4H-silicon carbide, Mg-on-Si substitution adjacent to a Sc-on-Si substitution, 4H phase, S = 3/2 center at the Si h site and Si k site, net charge 0 e, local symmetry close to Cs by DFT-HSE06 (remark: the ground state is unsure) → total spin-up minus spin-down population of the C atoms 2.73 electrons, total spin-up minus spin-down population of the Mg atoms 0.13 electrons, total spin-up minus spin-down population of the Sc atoms 0.07 electrons, total spin-up minus spin-down population of the Si atoms 0.07 electrons
m-hafnium oxide, C-on-O substitution adjacent to an Y-on-Hf substitution, q = +2, S = 1/2, 3-fold coordinated O site with a mean Hf–O distance of 2.08 Å, approximate C1 symmetry by DFT-HSE06 → total spin-up minus spin-down population of the C atoms 0.54 electrons, total spin-up minus spin-down population of the Hf atoms 0.17 electrons, total spin-up minus spin-down population of the O atoms 0.29 electrons, total spin-up minus spin-down population of the Y atoms 0.00 electrons